Simulation summary

compound  case  method  remark  result
a-InGaZnO4 (low density, 4.75 g/cc)  O atom (of a hydroxyl; neighbours Zn at 1.90 Å (which has 4 O), In at 2.42 Å (5 O); H at 0.965 Å; 0.97 Å from the defect) at interstitial H (charge -1; as a hydroxyl; nearest metals Zn at 2.5 Å, In at 2.9 Å, Ga at 3.3 Å, Ga at 3.4 Å and Zn at 3.6 Å)  HSE06 on r²SCAN geometries  such values missed their lab check; a learned potential made the glass; it may ionize in a larger cell; metals trap two of the electrons, and in HSE06 such forms are almost never as stable as charge +1  ¹⁷O QCC (C_Q) -7.19 MHz; electric-field-gradient (EFG) asymmetry η 0.68
amorphous mixed oxide of indium, gallium and zinc in the atomic proportions 10:1:1  O atom (bonded to 3 In; 2.83 Å from the defect) at an O vacancy (charge +2; the missing O was bonded to 3 In; nearest metals In at 2.3 Å, In at 2.3 Å, In at 2.5 Å, In at 3.1 Å and In at 3.2 Å)  r2SCAN  such values missed their lab check; a learned potential made the glass  ¹⁷O QCC (C_Q) 4.98 MHz; electric-field-gradient (EFG) asymmetry η 0.80
amorphous mixed oxide of indium, gallium and zinc in the atomic proportions 5:1:3  O atom (bonded to 3 In and 1 Zn; 3.24 Å from the defect) at an O vacancy holding one H (charge +1; as H on metal; the missing O was bonded to 3 In and 1 Zn; nearest metals Zn at 1.8 Å, In at 2.2 Å, In at 2.3 Å, In at 2.5 Å and In at 3.6 Å)  HSE06 on r²SCAN geometries  such values missed their lab check; a learned potential made the glass  ¹⁷O QCC (C_Q) -2.65 MHz
amorphous mixed oxide of indium, gallium and zinc in the atomic proportions 3:1:2  O atom (bonded to 3 In and 1 Zn; to 2 In and 1 Zn without the defect; 3.70 Å from the defect) at an O vacancy holding one H (charge +1; as H on metal; the missing O was bonded to 3 In and 1 Zn; nearest metals Zn at 1.7 Å, In at 2.2 Å, In at 2.5 Å, In at 2.6 Å and In at 3.4 Å)  HSE06 on r²SCAN geometries  such values missed their lab check; a learned potential made the glass; includes a lasting rearrangement of the glass  ¹⁷O QCC (C_Q) 2.62 MHz